compound & space group & method & Mg$_{3}$CdTe$_{4}$–Mg$_{3}$CdS$_{4}$ mixing energy (P$\bar{4}$3m endmembers as reference) [meV per atom] \\
\hline
Mg3CdTe2S2 & Cmm2 & rSCAN & 48.52 \\